Mg2 Ru2 Sn1, thin (100)-oriented layer, roughly 10 angstroms thick, using the ordered phase's crystallographic axes, outermost magnesium atoms replaced by zinc
functional: DFT (r2SCAN)
remark: doubtful: the cells may be in different spin or electronic states, so their differences needn't come from the stated change
work function: 4.34 eV

Nb1 Ni8(100) surface in I4/mmm, 15.0 Å slab
functional: DFT (r2SCAN)
net moment: 0.35 μB/atom